Crystal; Space group; Case; Functional; Result
C12H7NO3; P-1; at 1 GPa; HISS; theoretical lowest direct band-gap energy E_dir 3.221 eV
InGa3As2Sb2; Pmm2; -; HSE06; theoretical lowest direct band-gap energy E_dir 0.347 eV
BaSiP2O8; C2/m; under biaxial strain of -2.4% in the (001) plane, other dimensions fixed; HSE06; "theoretical lowest direct band-gap energy E_dir 7.621 eV; strain energy Es 15.48 meV per atom; average in-plane stress (tensile positive) -8.044 GPa"
Ca2TiSnPN3; Pm; fixed Ca2ZrSnPN3 cell; HSE06; theoretical lowest direct band-gap energy E_dir 0.633 eV
C3H6NSb; C2/c; external pressure of 2 GPa; r2SCAN+D3(BJ); theoretical lowest direct band-gap energy E_dir 3.598 eV
SrCdSSe; R3m; -; LDA+U; theoretical lowest direct band-gap energy E_dir 1.595 eV
CdGa4As4Se; R3m; +1% uniaxial strain along [11-20]; HSE06; "theoretical lowest direct band-gap energy E_dir 1.119 eV; strain energy Es 0.726 meV per atom; σ (uniaxial, tension positive) 0.955 GPa"
NaBSe2; I-42d; fixed AgBSe2 cell; EV93; theoretical lowest direct band-gap energy E_dir 3.159 eV